As3In5S3 in Pm, #6, neutral missing sulfur atom (v_S) (2-fold site), 33-site supercell, all Δμ = 0 relative to the elemental phases by r2SCAN meta-GGA → E_form 1.30 eV
Al5Co2CuPtRu in Cm, #8 by r2SCAN meta-GGA → volume 13.8 Å3/atom
BaClN3(010) slab in P21/m, #11, film thickness 6.7 Å by HISS → calculated Eg (direct) 5.826 eV
Al3Nb2Rh in P63/mmc, #194, neutral missing aluminum atom (v_Al), 36-atom simulation cell by r2SCAN-L → N(E) within ~0.4 eV of EF 0.678 states/eV per atom
CHfSZr in P-3m1, #164, sulfur-site tellurium (Te_S), substitution level 1/8 by DFT (PBEsol) → substitution energy 2.81 eV
ZrTaSi in P4/nmm, (100) surface, 9.5 Å film by HISS → electron work function 4.11 eV
IrMg2Si2(100) slab in P4/mbm, #127, film thickness 6.2 Å by r2SCAN+SOC → N(E) within ~0.2 eV of EF 0.447 states/eV per atom
D024 ZrPd3 in P63/mmc, (0001) surface, 20.7 Å film by r2SCAN meta-GGA → N(E) within ~0.2 eV of EF 0.196 states/eV per atom
TaRhGe in Pnma, (010) surface, 3.8 Å film by TASK → N(E) within ~0.2 eV of EF 0.754 states/eV per atom
CuGaMn in P63/mmc, #194, copper-site gold (Au_Cu), substitution level 1/12 by BEEF-vdW (remark: doubtful: it includes the strain energy of another functional's geometry) → substitution energy 0.22 eV
ordered Ag3In0.5Al0.5 in R-3, #148, neutral indium interstitial (In_i), 32-site supercell, all Δμ = 0 relative to the elemental phases by TM (remark: doubtful: it includes the strain energy of another functional's geometry) → E_form -0.39 eV
Ca3Ga3Ni2 in C2/m, #12 by MACE-MPA-0 (machine-learned potential) → lowest optical phonon frequency at Γ (imaginary shown as negative) 28.80 cm⁻¹
Ag5Al3 in R3m, #160, silver-site cadmium (Cd_Ag) (site 4 of 5), substitution level 1/20 by r2SCAN meta-GGA (remark: doubtful) → N(E) within ~0.4 eV of EF 0.257 states/eV per atom
C3MoNTi3(11-20) slab in R3m, #160, film thickness 6.0 Å by DFT-LDA → electron work function 4.13 eV
LaP4ScY2 in P2/m, #10, neutral scandium interstitial (Sc_i), 32-site supercell, all Δμ = 0 relative to the elemental phases by DFT (PBEsol) → E_form 1.67 eV
Cd2La2O2PSb in P4mm, #99, neutral missing lanthanum atom (v_La) (site 1 of 2), 32-site supercell, all Δμ = 0 relative to the elemental phases by DFT (PBEsol) (remark: doubtful) → E_form 6.55 eV
Cu6LaSi2 in P4/mmm, #123 by HSE06 hybrid DFT → N(E) within ~0.4 eV of EF 0.301 states/eV per atom
rock-salt PbSe, lead-site vanadium, substitution level 1/16 by HSE06 hybrid DFT → calculated largest energy gap near the Fermi level 0.623 eV, calculated occupied-unoccupied gap 0.623 eV, net spin magnetisation per cell 3 Bohr magnetons, max. atomic spin moment ms 2.767 Bohr magnetons [experiment: undoped PbSe (halite, Fm-3m): band gap = 0.27 eV]
CuGa2Ti6(10-10) slab in P-62m, #189, film thickness 12.6 Å by HSE06 hybrid DFT → N(E) within ~0.2 eV of EF 0.750 states/eV per atom
F3Ga in Cmcm, #63, neutral missing fluorine atom (v_F) (site 4 of 4), supercell of 24 atoms, under gallium-rich conditions by r2SCAN meta-GGA → E_form 2.04 eV
S2TaTe2W in P3m1, #156, tellurium-site arsenic (As_Te) (site 2 of 4), substitution level 1/12 by r2SCAN+D3(BJ) → a 3.361 Å, lattice constant c 26.61 Å, average bond length at the dopant site (3 nearest neighbors) 2.614 Å, atomic volume change ΔΩ/Ω0 -1.350 %
2H-TaSe2 in P63/mmc, Sb substituting for Se, 2.78% Sb by r2SCAN+D3(BJ) (remark: doubtful: the cells may differ in a second way, such as a distortion that only some of them made, so their differences needn't come from the stated change) → N(E) within ~0.4 eV of EF 0.558 states/eV per atom
CuCd2GaS4 in Cm, (010) surface, 5.8 Å film by r2SCAN meta-GGA → calculated Eg (direct) 1.067 eV
SrLa2InN in P2/m, Pb substituting for In, 1 in 6 by DFT (PBEsol) → substitution energy -0.70 eV
BaZrIr in P4/nmm, neutral Zr interstitial, 24-atom cell, from the pure elements by r2SCAN+rVV10 → E_form 2.51 eV
Fe5Pt2Rh in I4/mmm, #139, rhodium-site silver (Ag_Rh), substitution level 1/4 by BEEF-vdW (remark: doubtful: it includes the strain energy of another functional's geometry) → substitution energy 0.93 eV
chalcopyrite AgGaSe2 in I-42d, Sn substituting for Ga, 1 in 8 by HSE06 hybrid DFT (remark: doubtful: it includes the strain energy of another functional's geometry) → substitution energy 1.74 eV
La2Mg(100) slab in Cmcm, #63, film thickness 5.7 Å by r2SCAN+D4 → N(E) within ~0.2 eV of EF 1.347 states/eV per atom
Mn2Ni9Pt in P-3m1, #164 by r2SCAN meta-GGA → N(E) within ~0.4 eV of EF 0.813 states/eV per atom, spin polarisation in the vicinity of the Fermi level -53.24 %, max. atomic spin moment ms 3.667 Bohr magnetons
B2CRh2Y, slab model of the (100) surface, ~8 Å thick by DFT (PBEsol) → a 3.745 Å, cell length b 10.30 Å, avg. NN distance rNN 1.871 Å, distance between the outermost atomic planes 5.690 Å
Nb2Ru, (001) film, about 10 Å thick, with Ta for the outermost Nb by HSE06 hybrid DFT → electron work function 4.31 eV
NaNiO2(010) slab in Pmmn, #59, film thickness 11.3 Å by r2SCAN+rVV10 → N(E) within ~0.2 eV of EF 0.244 states/eV per atom